Computed values

We ran DFT (PBEsol) on a P dopant on a Te site in trigonal Cd3SSeTe in P3m1, trigonal (1 in 4) and found that its substitution energy is 1.15 eV.
When a P dopant on a Se site in trigonal ordered AlSe0.25S0.75 in P3m1, trigonal (1 in 4) is calculated with SevenNet-0 (machine-learned potential) (remark: doubtful: it includes the strain energy of another functional's geometry), the substitution energy is 1.46 eV.
When a Ga dopant on a Pb site in A15 Nb3Pb in Pm-3n, cubic (1 in 8) is calculated with DFT (PBEsol), the substitution energy is -1.04 eV.
We ran r2SCAN+D3(BJ)-ATM on Si substituting for Ge in A15 V3Ge in Pm-3n (1 in 8) and found that its substitution energy is -0.53 eV.
We ran LAK on S substituting for P in AlP in Imm2 (under -1% of biaxial strain in the (110) plane, 1 in 16) (remark: doubtful: it includes the strain energy of another functional's geometry) and found that its substitution energy is 0.67 eV.
When a B dopant on a P site in pyrite-type P2Si in Pa-3, cubic (1 in 16) is calculated with DFT (r2SCAN) (remark: doubtful: it includes the strain energy of another functional's geometry), the substitution energy is 1.94 eV.
We ran DFT (PBEsol) on a Mn dopant on a Ti site in tetragonal NbO6Sr2Ti in P4/mmm, tetragonal (1 in 4) (remark: doubtful: the cell isn't fully relaxed) and found that its substitution energy is 4.19 eV.
When a Zn dopant on a Cd site in tetragonal CdGeLi2Se4 in I-42m, tetragonal (1 in 5) is calculated with DFT (PBE), the substitution energy is -0.02 eV.
We ran SevenNet-l3i5 (machine-learned potential) on an O dopant on a N site (next to 3 La and 3 Y) in trigonal LaN3Y2 in P-3m1, trigonal (1 in 12) and found that its substitution energy is -3.47 eV.
When a Ba dopant on a Rb site in tetragonal ordered Cs0.5Rb0.5Cl in P4/mmm, tetragonal (under +2% of biaxial strain in the (001) plane, 1 in 8) is calculated with PBE+D3(BJ) (remark: doubtful: it includes the strain energy of another functional's geometry), the substitution energy is 1.09 eV.
We ran WC on a Ge dopant on a N site in CuAu-ordered Al0.5Ga0.5N in P-4m2, tetragonal (1 in 16) (remark: doubtful: it includes the strain energy of another functional's geometry) and found that its substitution energy is 6.32 eV.
When a Sn dopant on a Mg site (next to 10 Mg and 2 Pb) in hexagonal Mg5Pb in P-62m, hexagonal (1 in 30) is calculated with optB88-vdW (remark: doubtful: it includes the strain energy of another functional's geometry), the substitution energy is -0.15 eV.